{"compound": "bare Cu(111)", "system": "reaction MoF6 → MoF5* + F*, 0.88 nm² cell", "method": "r2SCAN+rVV10", "q_Bader of the reacting Cu atom at the transition state [e]": 0.23, "q_Bader of the reacting Mo atom at the transition state [e]": 2.34, "q_Bader of the reacting F atom at the transition state [e]": -0.71}